First-principles data

polar orthorhombic (Pca21) HfO2 with Ho on 12.5% of the cation sites and compensating vacancies on 3.12% of the O sites, stress-free, one quasi-random Hf28Ho4O62 cell, single domain, axis 1 the long one and 3 along the polarization as counted from fluorite
functional: DFT (LDA)
remark: not checked against measurements
elastic stiffness constant C44: 76 GPa
elastic stiffness constant C55: 66 GPa
elastic stiffness constant C66: 105 GPa

polar orthorhombic (Pca21) Hf0.25Zr0.75O2 with Ba on 3.12% of the cation sites and compensating vacancies on 1.56% of the O sites, stress-free, one quasi-random Zr24Hf7BaO63 cell, single domain, axis 1 the long one and 3 along the polarization as counted from fluorite
functional: r2SCAN+rVV10
remark: not checked against measurements
elastic stiffness constant C44: 87 GPa
elastic stiffness constant C55: 85 GPa
elastic stiffness constant C66: 116 GPa